First-principles data

(0001) WSi₂N₄ surface [P6₃/mmc, no. 194] / r2SCAN+rVV10 / valence band maximum below the vacuum level 5.15 eV
(100) VZnBiCaO₆ surface [Pnma, no. 62] / r2SCAN meta-GGA / valence band maximum below the vacuum level 7.38 eV
Be2SnSiN4 [Pc], (010) surface / r2SCAN meta-GGA / valence band maximum below the vacuum level 5.03 eV
(010) AlMg₂CuTe₄ surface [Pc, no. 7] / r2SCAN+rVV10 / valence band maximum below the vacuum level 5.28 eV
(312̄) BiY₃O₃ surface [C2/m, no. 12] / DFT (PBEsol) / valence band maximum below the vacuum level 3.91 eV
(010) In₂SiS₃ surface [P1̄, no. 2] / r2SCAN+rVV10 / valence band maximum below the vacuum level 4.97 eV
(012) Al₂BaTe₄ surface [P2/m, no. 10] / r2SCAN+rVV10 / valence band maximum below the vacuum level 5.19 eV
(311) GaBa₂SbO₆ surface [Fm3̄m, no. 225] / r2SCAN meta-GGA / valence band maximum below the vacuum level 4.73 eV
(001) Ga₂Nd₂SrO₇ surface [P2₁/c, no. 14] / r2SCAN meta-GGA (remark: 4f levels left out) / valence band maximum below the vacuum level 6.17 eV
(011) As₄S₃ surface [Pnma, no. 62] / r2SCAN+rVV10 / valence band maximum below the vacuum level 5.88 eV
(100) AlAs surface [P4₂/mnm, no. 136] / r2SCAN meta-GGA / valence band maximum below the vacuum level 5.75 eV; vs experiment: AlAs (F-43m): ionisation energy 6 eV
(101̄0) Pb₃LiSiS₄Br₃ surface [P6₃, no. 173] / r2SCAN meta-GGA / valence band maximum below the vacuum level 6.13 eV
(001) WBaS₄ surface [Pnma, no. 62] / r2SCAN+rVV10 / valence band maximum below the vacuum level 6.21 eV
(123̄2) In₆HgCu₆SrO₁₄ surface [R3̄, no. 148] / DFT (PBEsol) / valence band maximum below the vacuum level 4.84 eV
(100) GaSbTe surface [Pnma, no. 62] / r2SCAN meta-GGA / valence band maximum below the vacuum level 5.35 eV
(112) PaDyO₄ surface [I4₁/amd, no. 141] / r2SCAN meta-GGA (remark: 4f levels left out) / valence band maximum below the vacuum level 6.60 eV
K2PbSnCl6 [P21/c], (11-2) surface / r2SCAN+rVV10 / valence band maximum below the vacuum level 5.88 eV
Ca2Cd2As2Se [R-3m], (01-15) surface / r2SCAN+rVV10 / valence band maximum below the vacuum level 4.25 eV
(0001) BaMg₃GeBiF surface [P3̄m1, no. 164] / r2SCAN+rVV10 / valence band maximum below the vacuum level 2.05 eV
(110) AlNaSi₂O₆ jadeite surface / r2SCAN meta-GGA / valence band maximum below the vacuum level 7.81 eV
(110) Al₂CuO₄ surface [I4₁/amd, no. 141] / r2SCAN+U / valence band maximum below the vacuum level 6.24 eV
(100) AlInN₂ surface [Pna2₁, no. 33] / r2SCAN+rVV10 / valence band maximum below the vacuum level 5.43 eV
(101̄4) Ca₂SeS surface [R3̄m, no. 166] / r2SCAN+rVV10 / valence band maximum below the vacuum level 4.96 eV
(011) VHgO₃ surface [P1̄, no. 2] / r2SCAN+rVV10 / valence band maximum below the vacuum level 7.82 eV